the RPA on the rivals' mixture (on r²SCAN's orbitals) run on SrBeGe (space group P63/mmc) finished: E_RPA(compound) − E_RPA(competing phases) = -15 meV atom⁻¹